First-principles data

Formula	System	Functional	Remark	Result
Si2Cl6 adsorbed on Si-terminated C54-TiSi2(111) precovered with 3.7 CH3CH(CH3)O per nm²	1.36 nm² cell	optB88-vdW//rev-vdW-DF2	the same calculation in rev-vdW-DF2 missed its lab check on clean surfaces; the surface itself rearranges	adsorption energy (negative if bound) -0.81 eV; change in adsorption energy from the clean surface (positive if weaker) -0.16 eV
NO adsorbed on bare In0.5Ga0.5As(110)	coverage 0.69 per nm², intact	rev-vdW-DF2//r2SCAN+rVV10	the same calculation in r2SCAN+rVV10 missed its lab check; the alloy is an ordered stand-in; a bond of the surface opens	adsorption energy (negative if bound) -0.50 eV
atomic Br adsorbed on Si-terminated Mo3Si(110) precovered with 14.8 Si per nm²	1.35 nm² cell	rev-vdW-DF2	this method missed its lab check on clean surfaces; the surface itself rearranges; the layer has a lower arrangement that the search missed	adsorption energy (negative if bound) -2.83 eV; change in adsorption energy from the clean surface (positive if weaker) 0.11 eV
Mo((CH3)3CN)2Cl2 adsorbed on Mo(110) precovered with 6.8 Cl per nm²	cell cross-section 1.75 nm^2	RPBE//rev-vdW-DF2	the same calculation in rev-vdW-DF2 missed its lab check on clean surfaces; a ligand has nearly left the adsorbed molecule	adsorption energy (negative if bound) 1.76 eV
acetylacetone (enol) adsorbed on Si(100)-(2×1), with one Br on each dimer atom	undissociated, 0.85 molecules/nm²	r2SCAN+rVV10	not checked against measurements	adsorption energy (negative if bound) -0.47 eV
CO adsorbate on the RhAl(110) slab with mixed Al–Rh termination and a pre-existing adlayer of 5.9 Al(CH3) units per nm²	cell cross-section 1.01 nm^2	rev-vdW-DF2	this method missed its lab check on clean surfaces; the layer rearranges into a higher form than its reference, and a lower one may exist	adsorption energy (negative if bound) -1.01 eV; change in adsorption energy from the clean surface (positive if weaker) 0.88 eV
PH3 adsorbed on bare amorphous Al2O3	coverage 0.90 per nm², intact	ωB97M-V//r2SCAN+rVV10	not checked against measurements; one small patch, and a learned potential made the glass	adsorption energy (negative if bound) -0.80 eV
BCl3 on monoclinic ZrO2(001) after fluorination to 7.5 bridging F per square nanometre	undissociated, 0.93 molecules/nm²	RPBE-D3//r2SCAN+rVV10	not checked against measurements; partly dissociated, with a bond stretched by over 18%	adsorption energy (negative if bound) -0.82 eV
GaMe3 adsorbed on hydroxylated MgO(111), with 13.1 bridging OH per nm²	undissociated, 1.09 molecules/nm²	ωB97M-V//r2SCAN+rVV10	not checked against measurements	adsorption energy (negative if bound) -1.07 eV
SiHCl3(ads) on TaSi2(10-12) (Si-term., 7.9 CH3O/nm² preadsorbed)	cell cross-section 1.53 nm^2	r2SCAN+rVV10//rev-vdW-DF2	the same calculation in rev-vdW-DF2 missed its lab check on clean surfaces; the surface itself rearranges; the layer rearranges into a lower form than its reference; an adsorbed state may be short-lived; the layer has a lower arrangement that the search missed; the search may have missed a lower arrangement of the layer; may include a further rebuilding of the surface	adsorption energy (negative if bound) -0.50 eV
RuF5(ads) on RuAl(100) (Al-term., 5.6 CH3/nm² preadsorbed)	cell cross-section 1.07 nm^2	rev-vdW-DF2	this method missed its lab check on clean surfaces; the layer rearranges into a higher form than its reference, and a lower one may exist	adsorption energy (negative if bound) -7.36 eV
Si2H6(ads) on (Ni,Si)-terminated NiSi(111) with Cl preadsorbed at 6.9 nm⁻²	cell cross-section 1.16 nm^2	RPBE//rev-vdW-DF2	the same calculation in rev-vdW-DF2 missed its lab check on clean surfaces	adsorption energy (negative if bound) 0.57 eV